LAK on r2SCAN geometries predicts that an In atom (neighbours O at 2.12, 2.14, 2.16, 2.16, 2.25 and 2.33 Å; nearest metal Ga at 3.08 Å; 4.63 Å from the defect) at an O vacancy (charge +1; the missing O was bonded to 1 In, 1 Ga and 1 Zn; nearest metals Ga at 1.7 Å, In at 2.2 Å, Zn at 3.0 Å, Zn at 3.4 Å and Zn at 3.8 Å) in low-density amorphous structure of InGaZnO4 at 5.24 grams per cubic centimetre (remark: a learned potential made the glass; this form is never the stable one in HSE06) has a Ns↑ − Ns↓ in the atom's PAW sphere of -0.001 electrons, a p-projected spin density integrated over the atomic PAW sphere of -0.001 electrons and a d-projected spin population within the atomic PAW sphere of 0.000 electrons.
HSE06 on r2SCAN geometries gives an O atom (neighbours Zn at 2.08 Å (which has 4 O), In at 2.11 Å (6 O), In at 2.16 Å (5 O), Zn at 2.38 Å (5 O); 2.33 Å from the defect) at interstitial H (charge 0; as H on metal; nearest metals Zn at 1.7 Å, In at 2.5 Å, In at 2.7 Å, Zn at 2.9 Å and In at 3.1 Å) in a-InGaZnO (In:Ga:Zn = 4:1:1) (remark: a learned potential made the glass; the structure isn't a minimum in HSE06; this form is never the stable one in HSE06) a Ns↑ − Ns↓ in the atom's PAW sphere of 0.006 electrons and a p-projected spin density integrated over the atomic PAW sphere of 0.146 electrons.
LAK on r2SCAN geometries gives a Ga atom (neighbours O at 1.87, 1.88, 1.90, 2.01 and 2.21 Å; nearest metal Ga at 3.08 Å; 4.47 Å from the defect) at an O vacancy (charge +1; the missing O was bonded to 1 In and 2 Ga; nearest metals Ga at 1.8 Å, Ga at 2.0 Å, In at 3.1 Å, Ga at 3.2 Å and Zn at 3.3 Å) in a-InGaZnO (In:Ga:Zn = 1:4:1) (remark: a learned potential made the glass; this form is never the stable one in HSE06) a Ns↑ − Ns↓ in the atom's PAW sphere of 0.004 electrons, a p-projected spin density integrated over the atomic PAW sphere of 0.002 electrons and a d-projected spin population within the atomic PAW sphere of 0.001 electrons.
HSE06 on r2SCAN geometries predicts that a Zn atom (neighbours O at 1.87, 1.90 and 1.93 Å; nearest metal Ga at 2.86 Å; 1.94 Å from the defect) at an O vacancy (charge +1; the missing O was bonded to 2 In and 2 Zn; nearest metals Zn at 1.9 Å, In at 2.0 Å, In at 2.5 Å, Zn at 3.0 Å and Ga at 3.4 Å) in a-InGaZnO (In:Ga:Zn = 1:1:2) (remark: a learned potential made the glass; this form is never the stable one in HSE06) has a Ns↑ − Ns↓ in the atom's PAW sphere of 0.007 electrons, a p-projected spin density integrated over the atomic PAW sphere of 0.024 electrons and a d-projected spin population within the atomic PAW sphere of 0.011 electrons.
HSE06 on r2SCAN geometries predicts that a Zn atom (neighbours O at 1.85, 1.95 and 1.96 Å; nearest metal Ga at 3.01 Å; 2.14 Å from the defect) at an O vacancy (charge +1; the missing O was bonded to 1 Ga and 2 Zn; nearest metals Ga at 1.7 Å, Zn at 2.0 Å, Zn at 2.1 Å, Zn at 2.9 Å and Zn at 3.8 Å) in amorphous Ga-Zn mixed oxide with a molar Ga-to-Zn ratio of 1:1 (remark: a learned potential made the glass; this form is never the stable one in HSE06) has a Ns↑ − Ns↓ in the atom's PAW sphere of 0.001 electrons, a p-projected spin density integrated over the atomic PAW sphere of 0.011 electrons and a d-projected spin population within the atomic PAW sphere of 0.012 electrons.
LAK on r2SCAN geometries gives an H atom (neighbours Zn at 1.79 Å (which has 4 O), Ga at 1.95 Å (5 O); nearest O at 2.37 and 2.49 Å) at interstitial H (charge 0; as H on metal; nearest metals Zn at 1.8 Å, Ga at 1.9 Å, Ga at 2.8 Å, Ga at 2.8 Å and Zn at 3.1 Å) in a-InGaZnO (In:Ga:Zn = 1:3:2) (remark: a learned potential made the glass; this form is never the stable one in HSE06) a Ns↑ − Ns↓ in the atom's PAW sphere of 0.189 electrons.
r²SCAN predicts that an In atom (neighbours O at 2.03, 2.05, 2.09 and 2.17 Å; nearest metal Zn at 3.01 Å; 3.83 Å from the defect) at an O vacancy (charge +1; the missing O was bonded to 1 In, 1 Ga and 1 Zn; nearest metals In at 2.1 Å, Ga at 2.2 Å, Zn at 2.4 Å, Zn at 3.2 Å and Ga at 3.2 Å) in a-InGaZnO (In:Ga:Zn = 1:3:6) (remark: a learned potential made the glass; it may ionize in a larger cell; this form is never the stable one in HSE06) has a Ns↑ − Ns↓ in the atom's PAW sphere of 0.006 electrons, a p-projected spin density integrated over the atomic PAW sphere of 0.002 electrons and a d-projected spin population within the atomic PAW sphere of 0.000 electrons.
HSE06 on r2SCAN geometries gives an O atom (neighbours Ga at 1.81 Å (which has 3 O), Ga at 1.88 Å (4 O), Ga at 1.97 Å (5 O); 1.94 Å from the defect) at an O vacancy (charge +1; the missing O was bonded to 3 Ga; nearest metals Ga at 1.7 Å, Ga at 1.7 Å, Ga at 1.9 Å, Ga at 3.2 Å and Zn at 3.3 Å) in amorphous Ga-Zn mixed oxide with a molar Ga-to-Zn ratio of 5:1 (remark: a learned potential made the glass; this form is never the stable one in HSE06) a Ns↑ − Ns↓ in the atom's PAW sphere of 0.005 electrons and a p-projected spin density integrated over the atomic PAW sphere of 0.076 electrons.
r²SCAN predicts that a Zn atom (neighbours O at 1.94, 1.95 and 2.01 Å; nearest metal Zn at 2.97 Å; 1.95 Å from the defect) at an O vacancy (charge +1; the missing O was bonded to 1 Ga and 2 Zn; nearest metals Ga at 1.8 Å, Zn at 2.0 Å, Zn at 2.7 Å, Zn at 2.8 Å and Zn at 2.8 Å) in amorphous Ga-Zn mixed oxide with a molar Ga-to-Zn ratio of 1:5 (remark: a learned potential made the glass; this form is never the stable one in HSE06) has a Ns↑ − Ns↓ in the atom's PAW sphere of 0.014 electrons, a p-projected spin density integrated over the atomic PAW sphere of 0.024 electrons and a d-projected spin population within the atomic PAW sphere of 0.014 electrons.
LAK on r2SCAN geometries predicts that an O atom (neighbours Ga at 1.83 Å (which has 3 O), Zn at 1.93 Å (4 O), Zn at 1.96 Å (4 O); 2.92 Å from the defect) at an O vacancy (charge +1; the missing O was bonded to 1 Ga and 3 Zn; nearest metals Ga at 2.0 Å, Zn at 2.2 Å, Zn at 2.3 Å, Zn at 2.7 Å and Zn at 3.3 Å) in amorphous Ga-Zn oxide (Ga:Zn = 1:2) (remark: a learned potential made the glass; this form is never the stable one in HSE06) has a Ns↑ − Ns↓ in the atom's PAW sphere of 0.007 electrons and a p-projected spin density integrated over the atomic PAW sphere of 0.081 electrons.
r²SCAN gives an O atom (neighbours Ga at 1.85 Å (which has 3 O), Ga at 1.87 Å (5 O), Ga at 1.99 Å (6 O); 2.9 Å from the defect) at an O vacancy holding one H (charge 0; as H on metal; the missing O was bonded to 3 Ga; nearest metals Ga at 1.6 Å, Ga at 1.8 Å, Ga at 2.0 Å, Ga at 3.2 Å and Ga at 3.4 Å) in non-crystalline Ga2O3 (remark: a learned potential made the glass; this form is never the stable one in HSE06) a Ns↑ − Ns↓ in the atom's PAW sphere of 0.006 electrons and a p-projected spin density integrated over the atomic PAW sphere of 0.062 electrons.
r²SCAN gives a Ga atom (neighbours O at 1.81, 1.86, 1.87 and 1.89 Å; nearest metal In at 2.92 Å; 3.98 Å from the defect) at an O vacancy (charge +1; the missing O was bonded to 1 In and 2 Ga; nearest metals Ga at 1.9 Å, In at 2.2 Å, Ga at 2.4 Å, Ga at 3.4 Å and Ga at 3.7 Å) in amorphous In-Ga oxide (In:Ga = 1:5) (remark: a learned potential made the glass; this form is never the stable one in HSE06) a Ns↑ − Ns↓ in the atom's PAW sphere of 0.004 electrons, a p-projected spin density integrated over the atomic PAW sphere of 0.002 electrons and a d-projected spin population within the atomic PAW sphere of 0.001 electrons.
HSE06 on r2SCAN geometries gives an In atom (neighbours O at 2.04, 2.08, 2.16 and 2.51 Å; nearest metal In at 3.10 Å; 1.86 Å from the defect) with the most spin in its sphere at an O vacancy (charge +1; the missing O was bonded to 3 In and 1 Ga; nearest metals In at 1.9 Å, In at 2.1 Å, Ga at 2.2 Å, In at 2.7 Å and Ga at 3.3 Å) in amorphous In-Ga oxide (In:Ga = 2:1) (remark: a learned potential made the glass; this form is never the stable one in HSE06) a Ns↑ − Ns↓ in the atom's PAW sphere of 0.129 electrons, a p-projected spin density integrated over the atomic PAW sphere of 0.084 electrons and a d-projected spin population within the atomic PAW sphere of 0.008 electrons.
LAK on r2SCAN geometries gives an H atom (neighbours Ga at 1.64 Å (which has 3 O), Ga at 1.83 Å (4 O); nearest O at 2.60 and 2.64 Å) at an O vacancy holding one H (charge 0; as H on metal; the missing O was bonded to 1 In and 2 Ga; nearest metals Ga at 1.9 Å, Ga at 1.9 Å, Zn at 3.0 Å, Ga at 3.1 Å and Ga at 3.2 Å) in a-InGaZnO (In:Ga:Zn = 1:2:1) (remark: a learned potential made the glass; this form is never the stable one in HSE06) a Ns↑ − Ns↓ in the atom's PAW sphere of 0.002 electrons.
HSE06 on r2SCAN geometries gives a Zn atom (neighbours O at 1.90, 1.95 and 2.04 Å; H at 1.79 Å; nearest metal Zn at 2.80 Å; 1.79 Å from the defect) at interstitial H (charge 0; as H on metal; nearest metals Zn at 1.7 Å, Zn at 1.8 Å, Zn at 2.1 Å, Ga at 3.3 Å and Ga at 3.5 Å) in amorphous Ga-Zn mixed oxide with a molar Ga-to-Zn ratio of 2:1 (remark: a learned potential made the glass; this form is never the stable one in HSE06) a Ns↑ − Ns↓ in the atom's PAW sphere of -0.006 electrons, a p-projected spin density integrated over the atomic PAW sphere of 0.006 electrons and a d-projected spin population within the atomic PAW sphere of 0.027 electrons.
HSE06 on r2SCAN geometries gives an O atom (neighbours Ga at 1.90 Å (which has 3 O), Zn at 2.02 Å (4 O), In at 2.21 Å (6 O), In at 2.22 Å (6 O); 2.51 Å from the defect) at an O vacancy (charge +1; the missing O was bonded to 1 In and 2 Ga; nearest metals Ga at 1.8 Å, In at 2.0 Å, Ga at 2.2 Å, Zn at 3.4 Å and In at 3.6 Å) in a-InGaZnO (In:Ga:Zn = 2:1:1) (remark: a learned potential made the glass; this form is never the stable one in HSE06) a Ns↑ − Ns↓ in the atom's PAW sphere of 0.005 electrons and a p-projected spin density integrated over the atomic PAW sphere of 0.037 electrons.
HSE06 on r2SCAN geometries gives a Ga atom (neighbours O at 1.85, 1.86 and 1.87 Å; nearest metal Zn at 2.90 Å; 1.76 Å from the defect) with the most spin in its sphere at an O vacancy holding one H (charge 0; as H on metal; the missing O was bonded to 1 Ga and 2 Zn; nearest metals Ga at 1.8 Å, Zn at 1.9 Å, Zn at 2.1 Å, Zn at 3.2 Å and Zn at 3.2 Å) in amorphous In-Ga-Zn oxide (In:Ga:Zn = 1:1:4) (remark: a learned potential made the glass; this form is never the stable one in HSE06) a Ns↑ − Ns↓ in the atom's PAW sphere of 0.103 electrons, a p-projected spin density integrated over the atomic PAW sphere of 0.113 electrons and a d-projected spin population within the atomic PAW sphere of 0.009 electrons.